First-principles data

With DFT-r2SCAN, we obtain for a Ga atom (bonded to 5 O; 3.93 Å from the defect) at an O vacancy holding one H (charge +1; as H on metal; the missing O was bonded to 1 In, 1 Ga and 1 Zn; nearest metals In at 2.1 Å, Zn at 2.4 Å, Ga at 3.3 Å, In at 3.5 Å and Zn at 3.7 Å) in low-density a-InGaZnO4 (ρ = 5.24 g/cm³) (remark: not checked against measurements; a learned potential made the glass; includes a lasting rearrangement of the glass; without the cell's charged background, about 0.2 eV higher per unit of positive charge; with the core hole its sign may differ) an initial-state Ga 1s binding-energy shift (relative to its element's mean in the defect-free film) of -0.02 eV and an initial-state Ga 1s binding-energy shift (relative to the same atom without the defect) of 0.01 eV.